Calculated properties

| compound | symmetry | system | lab value | theory | remark | result |
|---|---|---|---|---|---|---|
| Cl6 Ge1 K1 V1 | P312 | neutral K self-interstitial (Kᵢ), 27-atom cell | - | PBEsol | - | total spin magnetic moment of the cell 7 Bohr magnetons; largest atomic spin magnetic moment 2.053 Bohr magnetons |
| S1 Se1 Zn2 | Pm | substitutional Sb impurity at the S site (Sb_S) (site 1 of 3), 1 in 6 | - | HSE06 | doubtful | calculated largest energy gap near the Fermi level 1.107 eV; total spin magnetic moment of the cell 0.500 Bohr magnetons; largest atomic spin magnetic moment 0.214 Bohr magnetons |
| Al5 Ga1 | P6̄m2 | - | - | MS0 | doubtful | density of electronic states g(E) within roughly 0.2 eV on either side of the Fermi level 0.362 states/eV per atom |
| In₂Te₅(II) | - | sheet, 2 layers | - | MS-PBEl | - | calculated energy band gap 1.04 eV |
| ScPdAuZn | F-43m | (110) surface, 9.0 Å film | - | HISS+SOC | - | calculated energy band gap 0.00 eV |
| Hf9TiIn2 | P4/mmm | Zr substituting for Hf (site 2 of 4), 1 in 18 | - | MACE-MPA-0 (machine-learned potential) | - | substitution energy E_sub -0.13 eV |
| Np1 O1 Se1 | P4/nmm | (100) surface plane, 3.8 Å film | - | SevenNet-0 (machine-learned potential) | - | surface energy per unit area 0.59 J/m² |
| Al4As3Sb | Amm2 | - | - | r²SCAN | - | a 4.106 Å; unit-cell parameter b 16.39 Å; c-axis lattice parameter 11.61 Å |
| Pt2 Sc1 Zn1 | I4/mmm | neutral Pt antisite on the Zn site (Pt_Zn), 32-atom cell, from the pure elements | - | PET-OMat-S (machine-learned potential) | - | defect formation energy -0.15 eV |
| Ba4 Br1 Sb1 Se2 | I4/mmm | neutral vacancy on the Ba sublattice (V_Ba) (next to 2 Br, 2 Sb and 2 Se), 32-atom cell | - | PBEsol | - | mean radial displacement of the defect's first coordination shell (positive outward) 0.136 Å; largest displacement of a host atom 0.312 Å |
| Al2 As3 B1 | I4̄m2 | neutral vacancy on the Al sublattice (V_Al), 30-atom cell, from the pure elements | - | SevenNet-l3i5 (machine-learned potential) | - | defect formation energy 1.81 eV |
| Cd1 O2 Zn1 | Pna2₁ | (010) surface plane, 10.3 Å film | - | HSE06 | - | calculated energy band gap 2.08 eV |
| Mn1 S2 Zr6 | P31m | neutral Mn antisite on the S site (Mn_S), 27-atom cell | - | PBEsol | - | density of electronic states g(E) within roughly 0.4 eV on either side of the Fermi level 0.945 states/eV per atom; spin polarisation near the Fermi level -1.92 %; largest atomic spin magnetic moment 2.611 Bohr magnetons |
| S6 Se4 Sn5 | - | substitutional As impurity at the S site (As_S) (site 2 of 3) in a sheet, 1 in 12 | - | HSE12 | - | calculated largest energy gap near the Fermi level 1.387 eV; calculated energy of the lowest unoccupied state relative to the highest occupied state 0.000 eV |
| Co2 Ge1 Mn1 | Fm3̄m | substitutional Ir impurity at the Mn site (Ir_Mn), 1 in 8 | - | r²SCAN | - | a 5.725 Å; average distance from the dopant site to its 8 nearest neighbors 2.468 Å; volume change per atom 2.124 % |
| Pb4 Se5 Sn1 | Immm | - | - | PBEsol | - | average volume per atom 28.0 Å^3/atom |
| RuIrCuAl | P4mm | (110) surface, 10.1 Å film | - | HISS+SOC | - | workfunction 4.91 eV |
| phenacite-type Ge₃N₄ | - | substitutional Ni impurity at the Ge site (Ni_Ge), 1 in 18 | - | r²SCAN | - | a 8.054 Å; c-axis lattice parameter 3.083 Å; average distance from the dopant site to its 4 nearest neighbors 1.863 Å; volume change per atom 0.448 % |
| Ba1 Ga1 Pt1 | P4/nmm | (100) surface plane, 6.9 Å film | - | HSE06 | - | workfunction 2.81 eV |
| MgSnSb2 | I-42d | (110) surface, 4.6 Å film | - | PBEsol | - | E_vac − E_CBM 4.25 eV |
| In1 N5 Sc2 Y2 | C2 | - | - | MACE-MPA-0 (machine-learned potential) | - | average volume per atom 13.1 Å^3/atom |
| CaAgGe2 | Pnma | (110) surface, 9.2 Å film | - | MACE-MPA-0 (machine-learned potential) | - | surface energy per unit area 0.72 J/m² |
| ScTiNi | Pnma | (001) surface, 3.7 Å film | - | HSE06 | doubtful: it includes the strain energy of another functional's geometry | surface energy per unit area 1.75 J/m² |
| Al1 Ni1 Ti2 | P4/mmm | - | - | PBEsol+DMFT | - | long-time d-shell moment in the paramagnet (maximum over sites) 0.240 Bohr magnetons; maximum equal-time d-shell moment 1.668 Bohr magnetons |
| La1 Pd2 Sb2 Zr1 | P3̄m1 | (101̄0) surface plane, 7.9 Å film | - | r²SCAN | - | density of electronic states g(E) within roughly 0.2 eV on either side of the Fermi level 0.557 states/eV per atom |
| N6 Ta1 Ti5 | C2/m | (010) surface plane, 4.5 Å film | - | r²SCAN | - | density of electronic states g(E) within roughly 0.2 eV on either side of the Fermi level 0.564 states/eV per atom |
| Mg1 Zn2 | C2/c | (001) surface plane, 4.8 Å film | bulk Mg1 Zn2 (P63/mmc): band gap 0 eV (metallic, no gap) | LDA | - | calculated energy band gap 0.00 eV |
| Al3 Ir1 Mg2 | R3̄m | - | - | PBEsol | - | density of electronic states g(E) within roughly 0.4 eV on either side of the Fermi level 0.376 states/eV per atom |
| Ca1 Mg1 P2 Sr1 | - | (110) film, about 8 Å thick (on the ordered crystal's own axes), with Ba for the outermost Ca | - | PBEsol | - | valence band maximum below the vacuum level 2.45 eV |
| As1 Sc1 Te1 | - | (010) film, about 8 Å thick (on the ordered crystal's own axes) | - | PBEsol | - | a 7.144 Å; unit-cell parameter b 9.320 Å; average nearest-neighbour interatomic distance 2.674 Å; z_max − z_min of the atomic positions 6.123 Å |
| As1 Ti2 | Pnma | (001) surface plane, 16.3 Å film | - | HSE06 | - | density of electronic states g(E) within roughly 0.2 eV on either side of the Fermi level 0.537 states/eV per atom |
| Ge1 Mn1 Sc1 | P4/nmm | (001) surface plane, 13.4 Å film | - | HSE03 | doubtful: it includes the strain energy of another functional's geometry | surface energy per unit area 1.12 J/m² |